First-principles data

I-covered Cu(111) at a coverage of 4.6 I atoms/nm², starting from the clean surface, lateral cell area of 0.66 nm² by r²SCAN+rVV10 (remark: from a provisional projection) → initial-state average ICOHP of the back bonds to Cu left unbroken, for surface Cu that gains 1 added I neighbours -0.86 eV, average back-bond ICOHP to Cu after surface modification (unbroken bonds, surface Cu with 1 added I) -0.83 eV